compound	space group	system	theory	remark	result
rutile stannic oxide	P4_2/mnm, tetragonal	(Al_Sn + Al_Sn) complex, charge 0, spin 1, about C1 symmetry, nucleus: Sn with 6 O at 2.06 to 2.10 Å, 3.54 Å from the atom with the most spin	r2SCAN on HSE06 geometries	-	net spin within the atom's Voronoi cell -0.001 electrons
cubic diamond (carbon)	-	(Be_C + V_C) complex, charge -3, spin 1/2, about Cs symmetry, nucleus: C with 3 C at 1.49 to 1.52 Å, with the most spin, mean of 2 alike	r2SCAN on HSE06 geometries	-	net spin within the atom's Voronoi cell 0.334 electrons
HZO	Pc, monoclinic	(F_O + Si_Hf) complex, polar orthorhombic phase, Hf and Zr in alternate (001) planes, charge 0, spin 1/2, on the O site with 2 Hf and 1 Zr at a mean 2.11 Å, about C1 symmetry, nucleus: F with 1 Hf at 2.07 Å and 1 Zr at 2.19 Å, part of the defect, 2.64 Å from the atom with the most spin	PBEsol on HSE06 geometries	this charge is never the stable one	net spin within the atom's Voronoi cell 0.039 electrons
gallium(III) nitride	-	(Ca_Ga + Mn_Ga) complex, charge -1, spin 2, about Cs symmetry, nucleus: Ga with 4 N at 1.91 to 1.97 Å, 3.22 Å from the atom with the most spin, mean of 2 alike	PBEsol on HSE06 geometries	-	net spin within the atom's Voronoi cell 0.019 electrons
monoclinic IGZO	P2/m, monoclinic	point defect Os_Ga, Ga and Zn ordered in rows, charge 0, spin 3/2, about Cs symmetry, nucleus: Zn with 4 O at 1.96 to 2.01 Å, 3.54 Å from the atom with the most spin, mean of 2 alike	HSE06	-	net spin within the atom's Voronoi cell 0.008 electrons; site-projected net spin of s character (PAW sphere) 0.002 electrons; p contribution to the site's PAW-sphere spin magnetisation 0.002 electrons; d contribution to the site's PAW-sphere spin magnetisation 0.002 electrons
indium(III) phosphide	-	(Si_In + H_i) complex, charge +1, spin 1/2, about C3v symmetry, nucleus: In with 4 P at 2.54 to 2.59 Å, 6.86 Å from the atom with the most spin, mean of 3 alike	DD-PBE0 on HSE06 geometries	this charge is never the stable one	net spin within the atom's Voronoi cell 0.018 electrons
hexagonal lanthanum(III) oxide	P-3m1, trigonal	(Si_La + H_i) complex, charge +1, spin 1/2, about C1 symmetry, nucleus: La with 7 O at 2.32 to 2.86 Å, 3.79 Å from the atom with the most spin	HSE06	this charge is never the stable one; probably depends on the cell's size	net spin within the atom's Voronoi cell 0.123 electrons; site-projected net spin of s character (PAW sphere) 0.002 electrons; p contribution to the site's PAW-sphere spin magnetisation 0.004 electrons; d contribution to the site's PAW-sphere spin magnetisation 0.052 electrons; f-orbital spin population in the atom's PAW sphere 0.009 electrons
m-hafnium dioxide	-	(Si_Hf + Ti_Hf) complex, charge +1, spin 1/2, about C1 symmetry, nucleus: Hf with 7 O at 2.01 to 2.35 Å, 2.35 Å from the atom with the most spin	r2SCAN on HSE06 geometries	a lower, rearranged state exists	net spin within the atom's Voronoi cell -0.012 electrons
gallium(III) arsenide	-	(B_Ga + V_Ga) complex, charge 0, spin 3/2, about Cs symmetry, nucleus: As with 4 Ga at 2.45 to 2.47 Å, 8.35 Å from the atom with the most spin	r2SCAN on HSE06 geometries	the ground state is unsure	net spin within the atom's Voronoi cell 0.042 electrons
monoclinic zirconium oxide	P2_1/c, monoclinic	(Ca_Zr + Ta_Zr) complex, charge -2, spin 1/2, about C1 symmetry, nucleus: Zr with 7 O at 1.98 to 2.34 Å, 3.9 Å from the atom with the most spin	DD-PBE0 on HSE06 geometries	-	net spin within the atom's Voronoi cell 0.036 electrons
alpha-aluminium oxide	R-3c, rhombohedral	(C_Al + Ge_Al) complex, charge +1, spin 1/2, about C3 symmetry, nucleus: C with 3 O at 1.39 Å, part of the defect and with the most spin	r2SCAN on HSE06 geometries	-	net spin within the atom's Voronoi cell 0.685 electrons
silicon	-	substitutional Au paired with the vanadium interstitial, charge +1, spin 1/2, about C2v symmetry, nucleus: V with 9 Si at 2.43 to 2.77 Å and 1 Au at 2.75 Å, part of the defect and with the most spin	r2SCAN on HSE06 geometries	the ground state is unsure; may be spin-contaminated	net spin within the atom's Voronoi cell 1.948 electrons
aluminum nitride	-	(Y_Al + V_Al) complex, charge 0, spin 3/2, about Cs symmetry, nucleus: Y with 5 N at 2.15 to 2.61 Å, part of the defect, 4.28 Å from the atom with the most spin	PBEsol on HSE06 geometries	-	net spin within the atom's Voronoi cell 0.006 electrons
4H-silicon carbide	P6_3mc, hexagonal	(C_Si + P_Si) complex, 4H polytype, charge 0, spin 1/2, on the quasi-cubic site of Si and the quasi-cubic site of Si, about C1 symmetry, nucleus: P with 4 C at 1.71 to 1.84 Å, part of the defect, 3.53 Å from the atom with the most spin	PBEsol on HSE06 geometries	this charge is never the stable one	net spin within the atom's Voronoi cell 0.006 electrons
zinc-blende SiGe	-	point defect Nb_Si, an ordered alloy, charge -1, spin 1, about Td symmetry, nucleus: Si with 4 Ge at 2.38 to 2.40 Å, 3.96 Å from the atom with the most spin, mean of 12 alike	r2SCAN on HSE06 geometries	-	net spin within the atom's Voronoi cell 0.018 electrons
zircon-type hafnium orthosilicate	-	(B_Si + F_O) complex, charge +1, spin 1/2, about Cs symmetry, nucleus: Si with 4 O at 1.62 to 1.63 Å, 3.2 Å from the atom with the most spin	r2SCAN on HSE06 geometries	-	net spin within the atom's Voronoi cell -0.001 electrons
anatase titania	I4_1/amd, tetragonal	point defect Mn_Ti, charge +1, spin 2, about Cs symmetry, nucleus: Ti with 6 O at 1.91 to 1.99 Å, 3.0 Å from the atom with the most spin	r2SCAN on HSE06 geometries	a lower, rearranged state exists; a state with opposed spins is lower; the ground state is unsure	net spin within the atom's Voronoi cell 0.009 electrons
beta-silicon nitride	P6_3/m, hexagonal	point defect Tc_Si, charge +1, spin 1, about Cs symmetry, nucleus: Tc with 4 N at 1.83 to 1.92 Å, part of the defect and with the most spin	HSE06	-	net spin within the atom's Voronoi cell 1.388 electrons; site-projected net spin of s character (PAW sphere) 0.006 electrons; p contribution to the site's PAW-sphere spin magnetisation 0.002 electrons; d contribution to the site's PAW-sphere spin magnetisation 1.316 electrons
beta-gallia	C2/m, monoclinic	point defect Li_Ga, charge +1, spin 3/2, on the Ga site with 4 O at a mean 1.84 Å, about Cs symmetry, nucleus: Ga with 4 O at 1.82 to 1.89 Å, 3.54 Å from the atom with the most spin, mean of 2 alike	DD-PBE0 on HSE06 geometries	the ground state is unsure	net spin within the atom's Voronoi cell -0.006 electrons
cubic indium sesquioxide	-	point defect Mo_In, charge +1, spin 1, on the In site with 6 O at a mean 2.19 Å, about C2 symmetry, nucleus: O with 1 Mo at 2.01 Å and 3 In at 2.24 to 2.30 Å, 2.01 Å from the atom with the most spin, mean of 2 alike	r2SCAN on HSE06 geometries	-	net spin within the atom's Voronoi cell 0.043 electrons
alpha-quartz SiO2	P3221	Tc on Si's site, charge 0, spin 1/2, about C2 symmetry, nucleus: Tc with 4 O at 1.85 to 1.86 Å, part of the defect and with the most spin	r2SCAN on HSE06 geometries	the ground state is unsure	net spin within the atom's Voronoi cell 0.744 electrons
germanium	-	(Sb_Ge + V_Ge) complex, at the measured lattice, charge -1, spin 1, about C3v symmetry, nucleus: Ge with 4 Ge at 2.45 to 2.48 Å, 4.26 Å from the atom with the most spin, mean of 6 alike	HSE06	the ground state is unsure; probably depends on the cell's size	net spin within the atom's Voronoi cell 0.036 electrons; site-projected net spin of s character (PAW sphere) 0.002 electrons; p contribution to the site's PAW-sphere spin magnetisation 0.021 electrons; d contribution to the site's PAW-sphere spin magnetisation 0.001 electrons
h-boron nitride	P6_3/mmc, hexagonal	(Si_B + V_B) complex, at the measured lattice, charge -3, spin 1/2, about C1 symmetry, nucleus: Si with 3 N at 1.69 to 1.80 Å, part of the defect and with the most spin	r2SCAN on HSE06 geometries	-	net spin within the atom's Voronoi cell 0.551 electrons
α-quartz germanium oxide	P3_121, trigonal	(Hf_Ge + Hf_Ge) complex, charge +1, spin 1/2, about C1 symmetry, nucleus: Hf with 5 O at 1.92 to 2.28 Å, part of the defect, 2.13 Å from the atom with the most spin	r2SCAN on HSE06 geometries	a lower, rearranged state exists	net spin within the atom's Voronoi cell -0.023 electrons